First-principles data

At the r2SCAN level, silicon replacing palladium (site 2 of 2) in alpha-Pd$_{3}$Nb (1 in 27) shows a substitution energy E$_{sub}$ of 0.6 eV. According to PBEsol+U, the (001) facet of BiCuO$_{3}$ [P2$_{1}$/c] (12.6 Å film) has a theoretical minimum direct energy gap of 0.631 eV. According to r2SCAN, zinc replacing platinum in L10 PtNi (1 in 16) has an electronic DOS in a window of about ±0.4 eV centered on the Fermi energy of 0.936 states/eV per atom, a spin polarization near E$_{F}$ of -56.29 %, a net μ$_{spin}$ per cell of 19.56 Bohr magnetons and a largest local spin magnetic moment μ$_{spin}$ of 0.955 Bohr magnetons. At the HSE12 level, the (010) surface of Zr5TiZn6 [Cmmm] (13.8 Å film) (remark: doubtful: it includes the strain energy of another functional's geometry) shows a γ$_{surf}$ of 1.9 J/m^2. According to SevenNet-0 (machine-learned potential), Hf$_{4}$CN$_{3}$ [P4/mmm] (remark: without LO-TO splitting) has a maximum zone-center phonon frequency (no LO-TO splitting) of 572 cm^-1. At the HSE12s level, a neutral magnesium vacancy defect in Pd$_{6}$MnMg [I4mm] (32-atom cell) (remark: doubtful: the cells may be in different spin or electronic states, so their differences needn't come from the stated change) shows an electronic DOS in a window of about ±0.4 eV centered on the Fermi energy of 0.321 states/eV per atom, a spin polarization near E$_{F}$ of -37.35 % and a net μ$_{spin}$ per cell of 24.36 Bohr magnetons. According to BEEF-vdW, a neutral Pt vacancy (site 4 of 5) in MnPt14Pd [P4/mmm] (32-atom cell) (remark: doubtful) has a net μ$_{spin}$ per cell of 8.732 Bohr magnetons. According to r2SCAN, PtNiZr$_{2}$ [Pmc2$_{1}$] has a theoretical bandgap of 0.0 eV. At the HSE06 level, Ta2WMo6 [C2/m] shows a theoretical bandgap of 0.0 eV. At the PET-OMat-S (machine-learned potential) level, SnSc$_{2}$S$_{4}$ [P4/mmm] shows a formation energy per atom of -1.2 eV atom⁻¹. At the HSEsol level, a neutral tin vacancy defect (site 2 of 2) in Sn$_{2}$GaPd$_{9}$ [I4mm] (24-atom cell) shows an electronic DOS in a window of about ±0.4 eV centered on the Fermi energy of 0.452 states/eV per atom. At the rev-vdW-DF2 level, the (100) facet of PdLaGeP [P4/nmm] (12.5 Å film) (remark: doubtful: it includes the strain energy of another functional's geometry) shows a γ$_{surf}$ of 1.3 J/m^2. According to r2SCAN, a neutral phosphorus vacancy defect (next to 1 Ga and 3 In) in GaIn$_{5}$P$_{6}$ [C222] (24-atom cell) (remark: doubtful) has a net μ$_{spin}$ per cell of 0.333 Bohr magnetons and a largest local spin magnetic moment μ$_{spin}$ of 0.046 Bohr magnetons. According to mBEEF, a neutral Nb vacancy in Sr2LaNbN4 [Pmn21] (32-atom cell) (remark: doubtful: differences from other cells or methods may come from unequal k-meshes, smearings or other settings) has a largest local spin magnetic moment μ$_{spin}$ of 1.084 Bohr magnetons. At the r2SCAN level, Ni$_{4}$Pt$_{8}$V$_{3}$Ta [I222] shows a mean V–neighbor distance (12 nearest neighbors) of 2.690 Å. According to vdW-DF-cx, the (100) facet of CaBa$_{8}$ [I4/mmm] (19.1 Å film) has a work function Φ of 0.5 eV.